Calculated properties

* MgF2(110) (P42/mnm)/NaAlF4(010) (Cmcm) junction: r2SCAN+rVV10 with HSE06 band edges valence band step from NaAlF4 to MgF2 -1.90 eV, conduction band step from NaAlF4 to MgF2 -1.56 eV
* F-43m CdS(110) on F-43m AlAs(110): r2SCAN+rVV10 with HSE06 band edges valence band step from AlAs to CdS -1.03 eV, conduction band step from AlAs to CdS -0.902 eV
* ZrO2(001) (P42/nmc)/LuNbO4(010) (C2/c) junction: r2SCAN+rVV10 with HSE06 band edges valence band step from LuNbO4 to ZrO2 -0.0366 eV, conduction band step from LuNbO4 to ZrO2 0.453 eV
* GdScO3(110) (Pnma)/MnTiO3(01-12) (R-3) junction: r2SCAN+rVV10 with HSE06 band edges (remark: 4f levels left out) valence band step from MnTiO3 to GdScO3 -1.58 eV, conduction band step from MnTiO3 to GdScO3 1.34 eV
* Mg3Sb2(01-11) (P-3m1)/SnSe(100) (Pnma) junction, coincidence cell 2: r2SCAN+rVV10 with HSE06 band edges valence band step from SnSe to Mg3Sb2 -0.587 eV, conduction band step from SnSe to Mg3Sb2 -1.05 eV
* RbCl(100) (Fm-3m)/SrSe(100) (Fm-3m) junction: r2SCAN+rVV10 with HSE06 band edges valence band step from SrSe to RbCl -3.31 eV, conduction band step from SrSe to RbCl 0.0378 eV
* Pm-3m CsBr(110) on F-43m InP(110): r2SCAN+rVV10 with HSE06 band edges valence band step from InP to CsBr -2.15 eV, conduction band step from InP to CsBr 2.03 eV
* NaBr(110) (Fm-3m)/InVO4(001) (Cmcm) junction: r2SCAN+rVV10 with HSE06 band edges valence band step from InVO4 to NaBr 0.868 eV, conduction band step from InVO4 to NaBr 1.56 eV
* BaO(100) (Fm-3m)/Ge(100) (Fd-3m) junction: r2SCAN+rVV10 with HSE06 band edges valence band step from Ge to BaO -3.29 eV, conduction band step from Ge to BaO -0.731 eV
* BaZrO3(100) (Pm-3m)/SrZrO3(100) (Pm-3m) junction: r2SCAN+rVV10 with HSE06 band edges valence band step from SrZrO3 to BaZrO3 -0.0463 eV, conduction band step from SrZrO3 to BaZrO3 -0.216 eV
* R-3c Al2O3(0001) on P-3m1 CaMg2N2(0001): r2SCAN+rVV10 with HSE06 band edges valence band step from CaMg2N2 to Al2O3 -4.68 eV, conduction band step from CaMg2N2 to Al2O3 0.212 eV
* BN(0001) (P63/mmc)/InN(10-10) (P63mc) junction: r2SCAN+rVV10 with HSE06 band edges valence band step from InN to BN -0.588 eV, conduction band step from InN to BN 4.24 eV